First-principles data

Calculations on a Ba(Al) center in ordered In₀.₂₅Al₀.₇₅As in P4̄3m (an ordered alloy) with DD-RSH-CAM yield a nearest-neighbour Ba–As distance, charge state -1 of 3.00 angstrom and a distance of the Ba atom from the lattice site, charge -1 of 0.63 angstrom.